DFT results

r²SCAN run on ordered Rb0.5K0.5I (space group Fm-3m) finished: volume = 41.6 Å³/atom
r²SCAN run on NiIn2 (space group I4/mmm) finished: volume = 19.5 Å³/atom